Calculated properties

BeAg₂PbSe₄ (I4̄, no. 82) by PET-OMat-S (machine-learned potential) -> E_form -0.30 eV atom⁻¹